DFT results

Formula & Case & Method & Remark & Oxygen K-edge XAS onset (0.25 Mb cross-section threshold) [eV] & E$_{centroid}$ (O K-edge XAS, 528–548 eV) [eV] & O K-edge NEXAFS peak position (1st of 5) [eV] & E$_{peak}$ (O K-edge XAS, 2nd of 5 peaks) [eV] & E$_{peak}$ (O K-edge absorption, peak 3 of 5) [eV] & O K-edge NEXAFS peak position (4th of 5) [eV] \\
\hline
amorphous InGaZnO4 & O atom (neighbours Ga at 1.91 Å (which has 5 O), In at 2.11 Å (5 O), In at 2.15 Å (6 O); 2.41 Å from the defect) at an O vacancy (charge 0; the missing O was bonded to 1 In and 3 Ga; nearest metals Ga at 1.8 Å, Ga at 2.3 Å, Ga at 2.3 Å, In at 2.4 Å and Ga at 3.6 Å), 1 eV broadening, energy scale calibrated to ZnO's measured peak & LAK with a full core hole on r²SCAN geometries & such values missed their lab check; a learned potential made the glass; it may ionize in a larger cell & 531.45 & 538.40 & 533.2 & 535.8 & 538.5 & 540.8 \\